Simulation summary

1. BI3 in P63/m, at 2 GPa: vdW-DF-C09 computed E_gap 2.2 eV
2. YRhSi in P4/nmm: SCAN+rVV10 computed E_gap 0.0 eV
3. LiTaPtZn in F-43m: HSE06 computed E_gap 1.2 eV
4. La-Pd-Ga compound LaPd₂Ga in P6₃/mmc, #194: PBEsol computed E_gap 0.0 eV
5. Mg-Pd-Au-Ga compound Mg₃Pd₂AuGa₃ in P-62m, #189: PBEsol computed E_gap 0.0 eV
6. RbCaH2F in P4/mmm, +1.6% uniaxial strain along [100]: HSE06 computed E_gap 4.3 eV
7. Ag-La-Sn compound AgLaSn in P4/nmm, #129: r²SCAN-L computed E_gap 0.0 eV
8. Ba-Sr-Zn compound Ba₂SrZn₂ in P-3m1, #164: r²SCAN+D4 computed E_gap 0.0 eV